Computed values

Within PET-OMat-S (machine-learned potential), lutetium nickel silicide (LuNi$_{2}$Si$_{2}$) (space group I4/mmm, tetragonal) is found to have a softest optical mode frequency at q = 0 (negative if unstable) of 134.8 cm-1. Within SevenNet-l3i5 (machine-learned potential), the Mg-Zr compound Mg$_{3}$Zr$_{2}$ (space group R-3m, rhombohedral) is found to have a softest optical mode frequency at q = 0 (negative if unstable) of 54.17 cm-1.